{"formula": "HCl adsorbate on clean α-quartz SiO2(0001), siloxane-terminated", "case": "adsorbed as the whole molecule, 0.70 per square nanometre", "xc": "r2SCAN+rVV10", "length of the shortest Cl-H···O H-bond, measured from the adsorbate H atom to the acceptor [Å]": 2.28, "maximum change in Cl–H bond length upon adsorption [Å]": 0.005}